DFT-LDA predicts that magnesium molybdate (#15) (remark: doubtful: it includes the strain energy of another functional's geometry) has an energy relative to the Cmcm structure of -17.37 meV/atom.